Ta(NH<sub>2</sub>)Cl<sub>2</sub>(ads) → Ta(NH<sub>2</sub>)Cl(ads) + Cl(ads) on ε-TaN(10-11) (N termination) by harmonic transition-state theory on optB88-vdW//rev-vdW-DF2 (remark: the same calculation in rev-vdW-DF2 missed its lab check on barriers) => log10 of the forward rate constant in s⁻¹ (200 °C) 11.2, log10 of the forward rate constant in s⁻¹ (300 °C) 11.5, log10 of the forward rate constant in s⁻¹ (400 °C) 11.7, log10 of the backward rate constant in s⁻¹ (300 °C, per site at unit coverages) 6.2